Calculated properties

We ran LDA on r2SCAN+rVV10 geometries on an isolated slab with 6 metal-atom layers built from bulk P21/c HfO2 in the (010) orientation (with 4 H2O taken up on each face per 26 Å² cell) (remark: not checked against measurements) and found that its energy relative to the bulk monoclinic (P21/c) phase and free H2O at 0 K is -490.7 meV per cation.
We ran ωB97M-V//r2SCAN+rVV10 on bis(diethylamino)silane adsorbed on a full inhibitor layer of (dimethylamino)trimethylsilane (bound by SiMe3(NMe2) + H* → SiC3H9* + C2H7N; 0.7 per nm²) on methylated amorphous SiO2 as a model for SiOCH, with 2.8 Si–CH3 nm⁻² and 1.4 OH nm⁻² (1.45 nm² cell) (remark: not checked against measurements; one patch of a glass that a learned potential made; the slab may have a lower form) and found that its molecular adsorption energy (negative if bound) is -0.86 eV.
We ran LAK on r2SCAN geometries on an O atom (bonded to 3 In; to 3 In and 1 Zn without the defect; 3.18 Å from the defect) at interstitial H (charge -1; as a hydroxyl; nearest metals Ga at 2.5 Å, In at 2.7 Å, Zn at 3.0 Å, In at 3.4 Å and In at 3.5 Å) in amorphous phase of InGaZnO4 (270 K/ps quench) (remark: such values missed their lab check; a learned potential made the glass; it may ionize in a larger cell; metals trap two of the electrons, and in HSE06 such forms are almost never as stable as charge +1) and found that its quadrupole coupling C_Q of ¹⁷O is 3.04 MHz.
When c-[C(CHC)CCHCHCH]* + O* → c-[C(CHC)CCCHCH]* + OH* on Ru(0001) is calculated with rev-vdW-DF2 (remark: this method missed its lab check), the activation barrier from the separately adsorbed reactants is 1.70 eV.
When gaseous Ir(EtCp)(CO) (name: carbonyl(ethylcyclopentadienyl)iridium) is calculated with r2SCAN-D4//ωB97X-D3(BJ) (remark: not checked against measurements; a ground state's spin is unsure), the vertical ionization energy is 7.05 eV, the adiabatic ionization energy is 6.82 eV, the vertical electron affinity is 1.24 eV and the adiabatic electron affinity is 1.59 eV.
We ran r2SCAN+rVV10 on the reaction AlMe2(OiPr) → AlMe(OiPr)* + Me* (dissociative adsorption) on bare Ir(111) (1.02 nm² cell) (remark: this method missed its lab check on barriers) and found that its activation barrier (from the adsorbed state) is 0.05 eV, its transition-state energy (relative to the separated reactants) is -2.87 eV and its reverse barrier is 0.02 eV.
We ran ωB97M(2)//PBE0-D3(BJ) on the gas-phase reaction Te(vinyl)2 → TeH(vinyl) + C2H2 (remark: not checked against measurements) and found that its reaction enthalpy at 298 K is 145.1 kJ/mol.
When a single Ru adatom on the Co(0001) surface whose outermost layer is one-quarter Pb is calculated with RPBE (remark: the adatom is metastable, as it's lower once it enters or rearranges the surface; the added element's arrangement is assumed), the energy change on exchange with a surface atom is -1.243 eV.
We ran RPBE//rev-vdW-DF2 on SiHF* on Si-terminated IrSi(011) (setting with b < a < c) (remark: the same calculation in rev-vdW-DF2 missed its lab check) and found that its formation energy (against HF(g), SiH4(g) and H2(g)) is -2.02 eV.
When Zn-doped tetragonal (P42/nmc) ZrO2 with Zn on 3.12% of cation sites and compensating vacancies on 1.56% of O sites (stress-free, one quasi-random Zr31ZnO63 cell) is calculated with r2SCAN+rVV10, the effective coordination number of Zn is 3.7, the mean bond length of Zn is 1.976 Å, the effective coordination number of Zr is 6.6, the mean bond length of Zr is 2.153 Å, the effective coordination number of O is 3.3 and the mean bond length of O is 2.149 Å.
We ran PBE0-D3(BJ)//ωB97X-D3(BJ) on F atom elimination from GeF3 upon gas-phase electron capture to leave the GeF2⁻ anion (remark: not checked against measurements) and found that its thermochemical threshold energy at 0 K is 2.02 eV.
We ran ωB97X-V on the TS structure for the gas-phase reaction between WCl5 and Si(NH2)4 forming W(NHSi(NH2)3)Cl4 with loss of HCl (doublet path, step 1 of 2; second reactant: a molecular model of an amino group; surface modeled: silicon nitride) (remark: another of the model's groups binds in the highest saddle, which may lie too low) and found that its W-Cl distance (bond that the reaction breaks) is 3.88 Å, its W-Cl Mayer bond order (bond that the reaction breaks) is 0.09, its H-N distance (bond that the reaction breaks) is 1.05 Å, its H-N Mayer bond order (bond that the reaction breaks) is 0.80, its W-N distance (bond that the reaction forms) is 2.26 Å and its W-N Mayer bond order (bond that the reaction forms) is 0.57.
When an O atom (bonded to 1 In, 1 Ga and 1 Zn; 2.83 Å from the defect) at an O vacancy (charge +2; the missing O was bonded to 2 In, 1 Ga and 1 Zn; nearest metals In at 2.4 Å, In at 2.5 Å, Zn at 2.6 Å, Ga at 2.8 Å and Zn at 2.9 Å) in amorphous InGaZnO_x (In/Ga/Zn molar ratio 2/1/3) is calculated with r²SCAN (remark: such values missed their lab check; a learned potential made the glass), the quadrupole coupling C_Q of ¹⁷O is 4.82 MHz and the field-gradient asymmetry η is 0.48.
When H trapped at a vacancy of Al in NbAl3 (I4/mmm) (the lowest of the inequivalent Al sites, H next to 2 Nb and 2 Al, including the vacancy's formation, H taken from H2 gas, removed Al referred to the pure element) is calculated with RPBE on rescaled r2SCAN geometries (remark: not checked against measurements), the solution energy (without zero-point energy) is 1.92 eV.
When the aqueous cleavage of the Si-O bond of Si(OSiH3)2(OH)-OSiH3 (a cluster model of SiO2) by acetic acid (3 further explicit waters, etchant at 1 mol/L, associative path) is calculated with r2SCAN-D4/SMD//B3LYP-D4 (remark: this method missed its lab check), the Gibbs energy of the reactant complex relative to the separated reactants (25 °C) is 11.5 kJ/mol, the Gibbs energy of the first intermediate relative to the separated reactants (adduct, 25 °C) is 69.8 kJ/mol, the Gibbs energy of the second intermediate relative to the separated reactants (adduct, 25 °C) is 69.9 kJ/mol, the Gibbs energy of the third transition state relative to the separated reactants (Si-O breaks, 25 °C) is 78.2 kJ/mol and the Gibbs energy of the product complex relative to the separated reactants (25 °C) is 52.1 kJ/mol.
We ran LAK on scandium rhodium germanide (Sc4Rh7Ge6) (Im-3m) (r2SCAN structure) and found that its mean Fermi velocity is 3.66 ×10⁵ m/s.